Calculated properties

The Ga_{As}–Zn_{Ga} complex in GaAs (gallium monoarsenide) (charge 0, spin 1/2, about Cs symmetry, nucleus: As with 4 Ga at 2.45 to 2.46 Å, 4.02 Å from the atom with the most spin, mean of 2 alike) was studied in DD-PBE0 on HSE06 geometries (remark: probably depends on the cell's size; the sign means little, as η is near 1), where its quadrupole coupling constant e²qQ/h of ⁷⁵As equals 16.6 MHz.